r²SCAN+rVV10 run on Zr2Al2O7 in non-crystalline form, one triplet O2 molecule, transition state at a single cell's bottleneck: centre to nearest atom of the empty glass 1.18 Å, shortest guest–glass separation O···Al 1.89 Å (remark: a learned potential made the glass; bonds of the glass change; the search can miss sites where the gas takes an electron or reacts; for the intact gas, which may also react with the glass; the gas is partly an ion, which semilocal DFT favours; some of the gas's spin passes to the glass; a lower path may be missing) finished: overall charge on the molecule by Bader partitioning = -0.50 e, integrated spin density on the molecule divided by the free-molecule value = 0.73, bond distance within the molecule = 1.284 Å, maximum host-atom displacement = 1.27 Å, strain energy E_strain of the host glass = 3.81 eV, residual strain energy after gas removal = 1.55 eV
r²SCAN+rVV10 run on Na2Si2O5 in non-crystalline form, one triplet O2 molecule, TS structure, migration bottleneck in one model cell, d(center–nearest atom) = 0.59 Å in the pristine glass, shortest contact r(O···O) = 2.21 Å (remark: a learned potential made the glass; bonds of the glass change; the search can miss sites where the gas takes an electron or reacts; a lower path may be missing) finished: overall charge on the molecule by Bader partitioning = -0.25 e, integrated spin density on the molecule divided by the free-molecule value = 0.89, bond distance within the molecule = 1.251 Å, maximum host-atom displacement = 1.96 Å, strain energy E_strain of the host glass = 1.11 eV
r²SCAN+rVV10 run on TiSi2O6 in non-crystalline form, one triplet O2 molecule, at one cell's bottleneck, in a ring of 3 Ti, 3 Si and 6 O atoms, centred 2.09 Å from the nearest atom of the undisturbed glass, closest contact O to O 2.54 Å, at the transition state (remark: a learned potential made the glass; the search can miss sites where the gas takes an electron or reacts) finished: overall charge on the molecule by Bader partitioning = -0.06 e, integrated spin density on the molecule divided by the free-molecule value = 0.97, bond distance within the molecule = 1.225 Å, maximum host-atom displacement = 0.46 Å, strain energy E_strain of the host glass = 0.38 eV
r²SCAN+rVV10 run on low-density amorphous SiO2, one NO molecule, at one cell's bottleneck, in a ring of 9 Si and 9 O atoms, centred 2.59 Å from the nearest atom of the undisturbed glass, closest contact O to O 2.72 Å, at the transition state (remark: the glass is a bond-switching model; the search can miss sites where the gas takes an electron or reacts) finished: overall charge on the molecule by Bader partitioning = -0.01 e, integrated spin density on the molecule divided by the free-molecule value = 0.99, bond distance within the molecule = 1.164 Å, maximum host-atom displacement = 0.14 Å, strain energy E_strain of the host glass = 0.03 eV
r²SCAN+rVV10 run on InGaZnO4 in non-crystalline form, one N2 molecule, guest stationary in the most stable position of one cell, its centre 2.06 Å from the nearest atom of the empty glass, nearest guest–host pair N–Zn at 2.29 Å (remark: a learned potential made the glass; bonds of the glass change) finished: overall charge on the molecule by Bader partitioning = -0.15 e, bond distance within the molecule = 1.119 Å, maximum host-atom displacement = 0.91 Å, strain energy E_strain of the host glass = 0.79 eV, residual strain energy after gas removal = 0.07 eV
r²SCAN+rVV10 run on In2O3 in non-crystalline form, one H2O molecule, guest stationary in the most stable position of one cell, its centre 1.82 Å from the nearest atom of the empty glass, nearest guest–host pair H–O at 1.30 Å (remark: a learned potential made the glass; for the intact gas, which may also react with the glass; a lower site may be missing) finished: overall charge on the molecule by Bader partitioning = -0.04 e, maximum bond length in the molecule = 1.100 Å, maximum host-atom displacement = 0.57 Å, strain energy E_strain of the host glass = 1.31 eV
r²SCAN+rVV10 run on GeS2 in non-crystalline form, one H2O molecule, transition state at a single cell's bottleneck: centre to nearest atom of the empty glass 2.45 Å, shortest guest–glass separation H···S 2.22 Å (remark: a learned potential made the glass) finished: overall charge on the molecule by Bader partitioning = -0.05 e, maximum bond length in the molecule = 0.976 Å, maximum host-atom displacement = 0.76 Å, strain energy E_strain of the host glass = 0.33 eV
r²SCAN+rVV10 run on amorphous As2Se3, one N2 molecule, at one cell's lowest site, centred 2.93 Å from the nearest atom of the undisturbed glass, closest contact N to Se 3.33 Å, at rest (remark: a learned potential made the glass) finished: overall charge on the molecule by Bader partitioning = -0.04 e, bond distance within the molecule = 1.113 Å, maximum host-atom displacement = 2.71 Å, strain energy E_strain of the host glass = 0.11 eV, residual strain energy after gas removal = 0.07 eV
r²SCAN+rVV10 run on Y2O3 in non-crystalline form, one N2 molecule, guest stationary in the most stable position of one cell, its centre 2.06 Å from the nearest atom of the empty glass, nearest guest–host pair N–O at 2.49 Å (remark: a learned potential made the glass; bonds of the glass change) finished: overall charge on the molecule by Bader partitioning = -0.20 e, bond distance within the molecule = 1.120 Å, maximum host-atom displacement = 1.02 Å, strain energy E_strain of the host glass = 0.76 eV
r²SCAN+rVV10 run on La2Si2O7 in non-crystalline form, one N2 molecule, guest stationary in the most stable position of one cell, its centre 2.28 Å from the nearest atom of the empty glass, nearest guest–host pair N–O at 2.63 Å (remark: a learned potential made the glass; bonds of the glass change) finished: overall charge on the molecule by Bader partitioning = -0.07 e, bond distance within the molecule = 1.113 Å, maximum host-atom displacement = 1.34 Å, strain energy E_strain of the host glass = 0.40 eV, residual strain energy after gas removal = 0.28 eV
r²SCAN+rVV10 run on borosilicate glass (BSG) with 4 B atoms per 15 Si atoms (Si30B8O72 cell), one NH3 molecule, guest stationary in the most stable position of one cell, its centre 2.19 Å from the nearest atom of the empty glass, nearest guest–host pair N–B at 1.67 Å (remark: the glass is a bond-switching model) finished: overall charge on the molecule by Bader partitioning = 0.07 e, maximum bond length in the molecule = 1.026 Å, maximum host-atom displacement = 0.46 Å, strain energy E_strain of the host glass = 1.34 eV
r²SCAN+rVV10 run on SiOCN glass (H atomic fraction 11%, model stoichiometry Si40O40N18C10H14), one triplet O2 molecule, at one cell's bottleneck, in a ring of 12 Si, 5 C, 4 N and 3 O atoms, centred 1.34 Å from the nearest atom of the undisturbed glass, closest contact O to H 2.14 Å, at the transition state (remark: the glass is a bond-switching model; the search can miss sites where the gas takes an electron or reacts; the barrier is only a lower bound for its path) finished: overall charge on the molecule by Bader partitioning = -0.05 e, integrated spin density on the molecule divided by the free-molecule value = 0.98, bond distance within the molecule = 1.226 Å, maximum host-atom displacement = 1.21 Å, strain energy E_strain of the host glass = 0.37 eV